With transition-state theory on optB88-vdW//r2SCAN+rVV10, we obtain for the reaction Hf(NEtMe)4 → HfC12H32N4(H)* (in which the surface's O-H bond parts, with what it took from the surface in brackets; Hf(NEtMe)4 = tetrakis(ethylmethylamido)hafnium) at a full inhibitor layer of trimethoxy(propyl)silane (bound by Si(nPr)(OMe)3 + H* → SiC5H13O2* + CH4O; 2.5 per nm²), less one molecule per cell, on a-HfO2 (6.7 OH/nm²) (1.19 nm² supercell, gas pressure 10 Pa) (remark: not checked against measurements; crowded by its periodic images; one patch of a glass that a learned potential made; with estimated vibrations) an Arrhenius activation energy of the reaction from the adsorbed state at 250 °C of 0.42 eV and a log₁₀ of the forward reaction rate per surface site (s⁻¹) at 250 °C, back reaction ignored of 2.4.